First-principles data

clean β-Ga<sub>2</sub>O<sub>3</sub>(010), reaction Ga* + Hacac(g) → Ga(acac)* + H* (on O) at a top Ga atom (originally bonded to 3 O), 1.37 nm² surface cell by HSE06-D3(BJ)//r²SCAN+rVV10 (remark: not checked against measurements; the surface is metastable, as it has a lower form) -> reaction energy of the ligand's uptake -3.24 eV
clean amorphous HfO<sub>2</sub> surface, reaction Hf(Me2amd)* + H(Me2amd)(g) → Hf(Me2amd)2* + H* (on O) (Me2amd = N,N'-dimethylacetamidinate) at a top Hf atom (originally bonded to 5 O), 1.19 nm² surface cell by r²SCAN+rVV10 (remark: not checked against measurements; a state may be metastable; one patch of a glass that a learned potential made) -> reaction energy of the ligand's uptake -0.48 eV
fluorinated α-Al<sub>2</sub>O<sub>3</sub>(0001) with 15.3×10¹⁴ F/cm², reaction Al(acac)* + F* + Sn(acac)2(g) → Al(acac)2* + SnF(acac)(g) at a top Al atom (originally bonded to 3 O and 3 F), 1.37 nm² surface cell by RPBE//r²SCAN+rVV10 (remark: not checked against measurements; a state may be metastable) -> reaction energy of the ligand's uptake -1.12 eV
a-SiO<sub>2</sub> carrying 1.4 free OH nm⁻², reaction Si* + Hdmae(g) → Si(dmae)* + H* (on O) (dmae = 2-dimethylaminoethoxide) at a top Si atom (originally bonded to 4 O), 1.45 nm² surface cell by ωB97M-V//r²SCAN+rVV10 (remark: not checked against measurements; one patch of a glass that a learned potential made; the site is in a strained three-membered ring; the surface is metastable, as it has a lower form) -> reaction energy of the ligand's uptake -3.11 eV
InF3(01-12), reaction InBr2* + F* + HBr(g) → InBr3* + HF(g) at a top In atom (originally bonded to 6 F), 1.17 nm² cell by ωB97M-V//r²SCAN+rVV10 (remark: not checked against measurements; a state may be metastable) -> reaction energy of the ligand's uptake -0.03 eV
(100) HfF<sub>4</sub>, reaction HfBr2* + F* + HBr(g) → HfBr3* + HF(g) at a top Hf atom (originally bonded to 6 F), 1.52 nm² surface cell by r²SCAN+rVV10 (remark: not checked against measurements; a state may be metastable) -> reaction energy of the ligand's uptake 0.66 eV
GaF3(01-12) at its fivefold site, reaction Ga* + F* + Hacac(g) → Ga(acac)* + HF(g) at a top Ga atom (originally bonded to 5 F), 2.01 nm² cell by r²SCAN+rVV10 (remark: not checked against measurements) -> reaction energy of the ligand's uptake -1.24 eV
(010) YF<sub>3</sub>, reaction Y* + F* + HCl(g) → YCl* + HF(g) at a top Y atom (originally bonded to 8 F), 1.66 nm² surface cell by RPBE//r²SCAN+rVV10 (remark: not checked against measurements) -> reaction energy of the ligand's uptake 0.30 eV